Task: estimate the r2SCAN+rVV10 result for Li2CuP [Cmcm].
Answer: net spin moment 0.00 μB per atom

Task: estimate the linear response in PBEsol result for the zirconium palladium phosphide Zr4PdP [P4/mcc].
Answer: electron-phonon interaction constant λ 0.52

Q: What does HSE06 give for Pb2GeCl6 [P2_12_12_1]?
A: The calculated smallest direct band-gap energy Eg,dir is 4.52 eV.

Q: What does a calculation of effective masses (r2SCAN on HSE06's structure, without spin-orbit coupling) give for SrSc2S4 [Cmcm]?
A: The smallest principal effective mass of holes is 0.67 m_0, the effective hole mass mh* along the direction of largest mass is 1.47 m_0, the vertical energy spacing from the valence band edge to the next band below is 0.03 eV, the minimum interband spacing to the next-higher band over near-edge electron states is 0.13 eV, the smallest energy separation to the next band among states near the valence band maximum is 0.00 eV and the average effective mass of the heavier carrier (r2SCAN) is 1.04 m_0.